When Sr2AlNbO6 (space group Fm-3m) (+1.2% uniaxial strain along [111]) is calculated with r²SCAN (remark: doubtful: the result may have an error that comes from the set-up or the analysis), the effective mass of electrons is 0.96 m₀.